With r²SCAN+rVV10, we obtain for a RbAu(110)/KI(110) stack a work of interfacial separation of 0.36 J/m^2, a shortest interfacial contact distance of 3.35 Å and an interfacial dipole shift of -0.49 eV.